First-principles data

Formula, Case, Theory, r_O–H (breaking bond) [Å], O-H Mayer bond order (breaking bond), Length of the developing iridium–oxygen bond [Å], MBO of the forming Ir–O bond, Length of the developing iridium–hydrogen bond [Å], MBO of the forming Ir–H bond
the transition state of the gas-phase oxidative addition Ir(C2H4)(acac) + CH3OH → IrH(C2H4)(CH3O)(acac), singlet path; acac: acetylacetonate, ωB97X-D3(BJ), 1.40, 0.30, 2.07, 0.58, 1.59, 0.70